1. Al7 O72 Sc1 V24 (space group P$\bar{1}$): r2SCAN meta-GGA calculated band gap 2.8 eV
2. Al2SnO5 (space group Cmcm): HSE06 hybrid DFT calculated band gap 5.1 eV
3. Cl24 Mn1 Rh7 Se36 (space group P1): HSE06 hybrid DFT calculated band gap 1.1 eV
4. Li2 Mn1 O2 (space group P$\bar{3}$m1), (0001) surface: r2SCAN+U adsorption energy of H on an anion 1.30 eV
5. N3 O1 Ti8 (space group C2/m), He interstitial defect (He$_{i}$): r2SCAN meta-GGA (remark: in a cell of 12 atoms) binding energy of one added He atom -2.49 eV, volume that one added He atom takes up 3.7 Å³
6. Al7 Ga1 In24 P32 (space group P$\bar{4}$3m): r2SCANh volume 24 Å³ per atom
7. Sb1 Sc3 Te2 (space group Immm), (103) surface: RPA, on RPBE's structures adsorption energy of OH in the RPA -1.47 eV
8. ScNi (space group Pm-3m): r2SCAN meta-GGA elongation of the equilibrium shape 1, flatness of the equilibrium shape 1, mean surface energy of the equilibrium shape 1.49 J/m², formation energy of a 5 nm particle -0.280 eV per atom, sphericity of the equilibrium shape 0.94
9. Be2 Sc1 (space group P6/mmm), (11$\bar{2}$2) surface: r2SCAN+rVV10 work function 3.6 eV
10. Nb2 Ni7 (space group C2/m): r2SCAN meta-GGA net moment 0.0 μB per atom
11. C3 In2 N6 (space group R$\bar{3}$c), gap: G0W0: G₀W₀@r2SCAN calculated least direct gap by G0W0, before the exciton 4.26 eV
12. Cs1 Ge4 Pt4 (space group I4/m), (130) surface: r2SCAN meta-GGA work function 3.7 eV
13. P1 Sb1 Sn1 Zn1 (space group Cc), (021) surface: r2SCAN meta-GGA surface energy 0.6 J/m²
14. kesterite copper magnesium tin sulfide: r2SCAN meta-GGA shear modulus 27 GPa, Young's modulus 72 GPa
15. Bi7 O24 Pr1 Zr6 (space group P1): HSE06 hybrid DFT (remark: without spin-orbit coupling) least vertical distance from the electrons' band to the next, near its edge, in HSE06, up to 5 eV 0.37 eV
16. Ga1 La2 Pt3 Si4 (space group Ibam): r2SCAN meta-GGA calculated band gap 0.0 eV
17. Ru4 Sn6 Y1 (space group I$\bar{4}$2m): r2SCAN meta-GGA net moment 0.0 μB per atom
18. Au1 Rb1 S2 Zn1 (space group Cmme): r2SCAN+rVV10 calculated least direct gap 2.11 eV
19. perovskite lutetium chromite: HSE06 hybrid DFT net moment 0.0 μB per atom
20. As16 Mg7 Pb1 Zn16 (space group C2/m): B3LYP energy of formation -0.4 eV per atom
21. Ca1 Pb1 Sr1 (space group Pnma): r2SCAN meta-GGA density 5.19 g/cm³, energy above competing phases -33 meV/atom, cohesive energy 2.99 eV/atom
22. Na1 O4 Pd3 (space group Pm$\bar{3}$n): r2SCAN meta-GGA shear modulus 62 GPa, Young's modulus 167 GPa
23. Ag1 Cd2 Ga1 Se4 (space group Cm), (010) surface: r2SCAN+rVV10 surface energy 0.4 J/m²
24. CuPSe (space group Pnma), (011) surface: GGA-PBEsol surface energy 0.4 J/m²
25. La1 Li1 Ni1 (space group Cmcm): r2SCAN meta-GGA mean energy of a set of vacancies 0.96 eV
26. Cu4 Si3 Y1 (space group P4/mmm), (112) surface: r2SCAN meta-GGA work function 4.5 eV
27. Ir3 Nb2 Ru1 (space group Cmmm): r2SCAN meta-GGA bulk modulus 302 GPa
28. magnesium fluorosilicate (MgSiF$_6$) (space group R$\bar{3}$): r2SCAN+rVV10 bulk modulus 39 GPa
29. Sr4SnO6 (space group Cmce): HSE06 hybrid DFT calculated band gap 4.7 eV
30. platinum digermanide (PtGe$_2$) (space group Pnnm): r2SCAN meta-GGA bulk modulus 126 GPa
31. Bi1 Ca1 Nd1 (space group I4/mmm): r2SCAN+rVV10 density 6.76 g/cm³, energy above competing phases 31 meV/atom, states at Fermi level 0.64 per eV per atom
32. Y2Ni2In (space group Cmmm), (111) surface, no spin: r2SCAN meta-GGA surface energy 1.2 J/m²